DFT results

formula  symmetry  case  theory  remark  result
VFe2Ni  P4/mmm, No. 123  -  PBEsol+DMFT  -  largest lasting moment of a d shell in the paramagnet 0.936 μB; largest instantaneous moment of a d shell 2.012 μB
inverse Heusler Mn2CoGa  F-43m, No. 216  Fe at the Mn position (Fe_Mn) (next to 4 Co and 4 Mn), 1-in-16 replacement  PBEsol+DMFT  -  largest lasting moment of a d shell in the paramagnet 2.596 μB; largest instantaneous moment of a d shell 2.991 μB
VMo2  I4/mmm, No. 139  neutral vacancy on the Mo sublattice (v_Mo), supercell of 27 atoms  PBEsol+DMFT  -  largest lasting moment of a d shell in the paramagnet 0.249 μB; largest instantaneous moment of a d shell 1.864 μB
hexagonal Mn3Ge  P6_3/mmc, No. 194  Na at the Mn position (Na_Mn), 1-in-18 replacement  PBEsol+DMFT  -  largest lasting moment of a d shell in the paramagnet 3.447 μB; largest instantaneous moment of a d shell 3.620 μB
LiAgMn2TiSe6  P312, No. 149  -  PBEsol+DMFT  -  largest lasting moment of a d shell in the paramagnet 4.195 μB; largest instantaneous moment of a d shell 4.273 μB
Fe3IrSi4  R3, No. 146  -  PBEsol+DMFT  -  largest lasting moment of a d shell in the paramagnet 0.446 μB; largest instantaneous moment of a d shell 1.653 μB
MgCr5Te8  F-43m, No. 216  -  PBEsol+DMFT  -  largest lasting moment of a d shell in the paramagnet 4.455 μB; largest instantaneous moment of a d shell 4.526 μB
Ba3CaFe2O9  P-3m1, No. 164  Al at the Fe position (Al_Fe), 1-in-4 replacement  PBEsol+DMFT  -  largest lasting moment of a d shell in the paramagnet 2.893 μB; largest instantaneous moment of a d shell 3.159 μB
ordered MoVS0.5Te3.5  P3m1, No. 156  Ta at the vanadium position (Ta_V) (6-fold site), 1-in-6 replacement  PBEsol+DMFT  -  largest lasting moment of a d shell in the paramagnet 1.026 μB; largest instantaneous moment of a d shell 2.097 μB
Fe3AlSi2  P6/mmm, No. 191  -  PBEsol+DMFT  -  largest lasting moment of a d shell in the paramagnet 0.909 μB; largest instantaneous moment of a d shell 1.846 μB; mass enhancement of the quasiparticles 2.405
Co2P2O7  P21/c  neutral O vacancy (site 3 of 4), 44-atom cell  PBEsol+DMFT  not the ground state  largest lasting moment of a d shell in the paramagnet 2.917 μB; largest instantaneous moment of a d shell 2.932 μB
Sc2MnS4  I41/amd  Y substituting for Sc, 1 in 8  PBEsol+DMFT  not the ground state  largest lasting moment of a d shell in the paramagnet 4.707 μB; largest instantaneous moment of a d shell 4.739 μB
YFe4Ge2  -  (100) slab, thickness ~7 Å, Si replacing the outermost Ge atoms  PBEsol+DMFT  -  largest lasting moment of a d shell in the paramagnet 1.815 μB; largest instantaneous moment of a d shell 2.361 μB
Hf3FeRh2(110) surface  P4/mmm, No. 123  8.8 Å slab  PBEsol+DMFT  -  largest lasting moment of a d shell in the paramagnet 0.374 μB; largest instantaneous moment of a d shell 1.751 μB; mass enhancement of the quasiparticles 1.208
Ni5InTe  P4/mmm, No. 123  neutral vacancy on the Ni sublattice (V_Ni) (12-fold site), supercell of 28 atoms  PBEsol+DMFT  -  largest lasting moment of a d shell in the paramagnet 0.115 μB; largest instantaneous moment of a d shell 1.001 μB
LaMnSiN  P4/nmm, No. 129  neutral B interstitial defect (B_i), supercell of 32 atoms  PBEsol+DMFT  -  largest lasting moment of a d shell in the paramagnet 1.954 μB; largest instantaneous moment of a d shell 2.603 μB
ordered Hf0.5Zr0.5NbSn  I4mm, No. 107  Al at the Sn position (Al_Sn) (next to 4 Hf, 4 Nb and 1 Zr), 1-in-10 replacement  PBEsol+DMFT  -  largest lasting moment of a d shell in the paramagnet 0.108 μB; largest instantaneous moment of a d shell 1.730 μB
ZrNbMn2  Fm-3m  (110) surface, 4.4 Å film  PBEsol+DMFT  -  largest lasting moment of a d shell in the paramagnet 1.831 μB; largest instantaneous moment of a d shell 2.656 μB; mass enhancement of the quasiparticles 3.157
Ni6InSb  P-6m2, No. 187  -  PBEsol+DMFT  -  largest lasting moment of a d shell in the paramagnet 0.106 μB; largest instantaneous moment of a d shell 0.987 μB
LiNi2P2  I4/mmm, No. 139  Al at the Li position (Al_Li), 1-in-5 replacement  PBEsol+DMFT  -  largest lasting moment of a d shell in the paramagnet 0.062 μB; largest instantaneous moment of a d shell 0.987 μB
CrAu6In  P4/mmm  neutral Au-on-In antisite, 32-atom cell  PBEsol+DMFT  not the ground state  largest lasting moment of a d shell in the paramagnet 4.518 μB; largest instantaneous moment of a d shell 4.576 μB
TiNi6Ge  P4/mmm, No. 123  neutral Ge on the Ti site (Ge_Ti), supercell of 32 atoms  PBEsol+DMFT  -  largest lasting moment of a d shell in the paramagnet 0.067 μB; largest instantaneous moment of a d shell 1.597 μB
Mn2ZnGa  P4/mmm  In substituting for Ga, 1 in 8  PBEsol+DMFT  -  largest lasting moment of a d shell in the paramagnet 3.124 μB; largest instantaneous moment of a d shell 3.361 μB
PdCoO2 delafossite  -  -  PBEsol+DMFT  -  largest lasting moment of a d shell in the paramagnet 0.093 μB; largest instantaneous moment of a d shell 1.031 μB